Compound  Symmetry  Functional  Result
CaAg3O4  Pm-3n  phonons alone in r²SCAN, at 300 K  mean free path of electrons at 300 K in r2SCAN 3.8 nm
Zr2SiAs3  P-4m2  r²SCAN+rVV10, for the best-conducting or the mean polarisation  energy of the lowest plasmon for the best-conducting or the mean polarisation 19.25 eV